Calculated properties

r2SCAN run on Lu2ZnS4 [Fd-3m] finished: high-frequency dielectric constant ε_∞ (r2SCAN) = 5.99